First-principles data

rhombohedral Fe3SnGe (space group R-3m), parallel spins by r2SCAN meta-GGA (remark: doubtful) -> mean atomic volume 15.3 Å³ per atom